DFT results

rutile tin dioxide, beryllium-for-tin substitution
functional: r²SCAN
remark: this charge state isn't settled
displacement of the Be atom from the lattice site (charge +2): 0.89 Å